Li₁₇MnN₆ [Pmmm, #47] (element: Mn) was studied in r²SCAN+U+V (U and V by linear response), where its highest r2SCAN+U+V on-site magnetic moment equals 3.58 μB.